DFT results

Q: What does DFT (r2SCAN) give for tetragonal VNi5In (P4/mmm, #123)?
A: The interband ε2 (0.5 eV) is 29, the interband ε2 (0.75 eV) is 62, the interband ε2 (1 eV) is 71, the interband ε2 (1.25 eV) is 80, the interband ε2 (1.5 eV) is 55 and the interband ε2 (2 eV) is 43.

Task: estimate the r²SCAN+U result for cubic Cu3MgCr4O12 (Im-3, #204).
Answer: log moment slope with log volume 0.57 and hydrostatic bulk modulus 227 GPa

Q: What does DFT (r2SCAN) give for Ba2PdPt3Al4 (P-4m2)?
A: The shear modulus is 19.3 GPa, the Young's modulus is 53.7 GPa, the Poisson ratio is 0.39, the density is 8.47 g/cm³, the hydrostatic bulk modulus is 84.6 GPa and the universal anisotropy index is 3.0.

Q: What does hybrid DFT (HSE06) give for trigonal Ac3CuAl2O9 (P-3m1, #164)?
A: The calculated least direct gap is 2.29 eV and the calculated band gap with spin-orbit coupling is 2.07 eV.

Q: What does r²SCAN+rVV10 give for monoclinic Cs2LaTbS4 (P2/m, #10)?
A: The volume is 30.6 Å³ per atom.

Task: estimate the DFT (r2SCAN) result for monoclinic SrCu2(TeO3)2Cl2 (P2_1, #4).
Answer: bulk over shear modulus 1.99, longitudinal sound speed 4.18 km/s, transverse sound speed 2.29 km/s, mean sound speed 2.56 km/s, Debye temperature 298 K and minimum lattice thermal conductivity 0.75 W/(m K)

Q: What does DFT (r2SCAN) give for MgCuIn (P-62m)?
A: The shear modulus is 33.3 GPa, the Young's modulus is 86.4 GPa, the Poisson ratio is 0.30, the density is 6.20 g/cm³, the hydrostatic bulk modulus is 69.7 GPa and the universal anisotropy index is 0.49.

Task: estimate the r²SCAN+rVV10 shifted to the HSE06 gap result for orthorhombic KNaHgS2 (Cmme, #67).
Answer: refractive index at long wavelengths 2.10, electronic permittivity 4.41, refractive index at 589 nm 2.21, birefringence at long wavelengths 0.231, birefringence at 589 nm 0.277 and Abbe number 13

Q: What does DFT (r2SCAN) give for cubic La4AuAl12 (Im-3m, #229)?
A: The bulk modulus is 74 GPa.

Q: What does DFT (r2SCAN) give for La5Al2Sn5 (C2/m)?
A: The field gradient Vzz (Al) is -0.79 ×10²¹ V/m², the field gradient's asymmetry (Al) is 0.50, the quadrupole coupling size (Al) is 2.79 MHz and the highest NQR line (Al) is 0.801 MHz.

Q: What does r²SCAN+rVV10 give for Cs2BaCeSe4 (P2/m)?
A: The distance to the next valence band is 0.13 eV.

Q: What does r²SCAN + spin-orbit coupling give for monoclinic RbFeTe2 (C2/c, #15)?
A: The magnetic anisotropy constant is 0.24 MJ/m³ and the magnetic anisotropy energy is 0.21 meV per magnetic atom.

Q: What does r²SCAN+rVV10 shifted to the HSE06 gap give for C4H6CdO2S4 (C2/c)?
A: The refractive index at long wavelengths is 2.00, the electronic permittivity is 4.01, the refractive index at 589 nm is 2.08, the birefringence at long wavelengths is 0.191, the birefringence at 589 nm is 0.224 and the Abbe number is 17.

Task: estimate the DFT (r2SCAN) result for tetragonal KPtSn3 (I4mm, #107).
Answer: plasma frequency 4.14 eV, rms Fermi velocity 6.40 ×10⁵ m/s, resistivity times mean free path 20.2 ×10⁻¹⁶ Ω m², lowest plasma frequency 3.99 eV, highest plasma frequency 4.21 eV and resistivity times mean free path along best axis 19.9 ×10⁻¹⁶ Ω m²

Task: estimate the DFT (r2SCAN) result for Zr7Co2Pd2 (Imm2).
Answer: colour CIELAB (L*) 79, colour CIELAB (a*) 0.00, colour CIELAB (b*) 2 and colour CIELAB (C*) 2

Task: estimate the DFT (r2SCAN) result for tetragonal Co2Zn (I4/mmm, #139).
Answer: colour CIELAB (L*) 85, colour CIELAB (a*) -2, colour CIELAB (b*) 10 and colour CIELAB (C*) 10

Q: What does DFT (r2SCAN) give for tetragonal Ti2IrSi2 (P4/mbm, #127)?
A: The nearest neighbours (Si–Si) is 2.36 Å, the nearest neighbours (Ir–Si) is 2.37 Å and the nearest neighbours (Ti–Si) is 2.60 Å.

Task: estimate the r²SCAN+rVV10 result for rhombohedral CsIrTe2 (R3m, #160).
Answer: distance to the next valence band 0.18 eV

Task: estimate the r²SCAN+U shifted to the HSE06 gap result for CrTiF6 (I4/mmm).
Answer: refractive index at long wavelengths 1.64, electronic permittivity 2.68, refractive index at 589 nm 1.72, birefringence at long wavelengths 0.051, birefringence at 589 nm 0.013 and onset of direct absorption at 1 per μm 2.73 eV

Task: estimate the r²SCAN+U result for rhombohedral Rb2MnU3O11 (R-3c, #167).
Answer: electrons per atom (filled shells, Rb 4p) 5.9, band centre from the valence band top (filled shells, Rb 4p) -9.24 eV, electrons per atom (filled shells, Mn 3d) 5.1, band centre from the valence band top (filled shells, Mn 3d) -2.16 eV, electrons per atom (filled shells, U 6d) 1.7 and band centre from the valence band top (filled shells, U 6d) -3.77 eV

Task: estimate the DFT (r2SCAN) result for orthorhombic La2Au3Zn2 (Cmcm, #63).
Answer: electrons per atom (filled shells, La 5d) 2.4, band centre from the Fermi level (filled shells, La 5d) -2.65 eV, electrons per atom (filled shells, La 4f) 0.2, band centre from the Fermi level (filled shells, La 4f) -2.22 eV, electrons per atom (filled shells, Au 5d) 9.6 and band centre from the Fermi level (filled shells, Au 5d) -5.08 eV

Q: What does r²SCAN+rVV10 give for Ba2Mn2Sb2O (P63/mmc)?
A: The hole mass (in the ab plane) is 0.65 m_e and the hole mass (along c) is 5.3 m_e.

Q: What does r²SCAN+rVV10 give for BaAuAs2 (Cmcm)?
A: The volume is 24.7 Å³ per atom.

Task: estimate the r²SCAN+rVV10 result for monoclinic P2Se7 (P2_1/c, #14).
Answer: mean Bader basin volume (P) 15.1 Å³ and mean Bader basin volume (Se) 31.6 Å³

Q: What does DFT (r2SCAN) give for Sr2InNbO6 (P21/c)?
A: The bulk modulus is 159 GPa.

Experiment gives CrO2 (P42/mnm) a formation enthalpy of -598 kJ/mol (298 K).
Task: estimate the r²SCAN+U result for rutile-type CrO2.
Answer: formation energy -2.08 eV per atom

Task: estimate the r²SCAN+rVV10 result for monoclinic HfGeBr6 (C2/m, #12).
Answer: mean Bader charge (Hf) 2.30 e, mean Bader charge (Ge) 1.06 e and mean Bader charge (Br) -0.56 e

Q: What does DFT (r2SCAN) give for orthorhombic Sc4GaCSb (Cmcm, #63)?
A: The field gradient Vzz (Sb) is -7.43 ×10²¹ V/m², the field gradient's asymmetry (Sb) is 0.14, the quadrupole coupling size (Sb) is 97.6 MHz and the highest NQR line (Sb) is 29.1 MHz.

Task: estimate the DFT (r2SCAN) result for trigonal CaPt2O6 (P-31m, #162).
Answer: states at the Fermi level 0.63 per eV per atom

Task: estimate the r²SCAN+rVV10 result for orthorhombic SrLaAuSe2S (Cmcm, #63).
Answer: electrons per atom (filled shells, La 5d) 1.9, electrons per atom (filled shells, La 4f) 0.2, band centre from the valence band top (filled shells, La 4f) -1.37 eV, electrons per atom (filled shells, Au 5d) 9.6, band centre from the valence band top (filled shells, Au 5d) -3.72 eV and electrons per atom (filled shells, Se 4p) 4.9

Task: estimate the DFT (r2SCAN) result for rhombohedral Pt3Ag2 (R-3m, #166).
Answer: formation energy -0.04 eV per atom

Q: What does hybrid DFT (HSE06) give for Ca(BF4)3 (P63/m)?
A: The calculated band gap is 0.00 eV.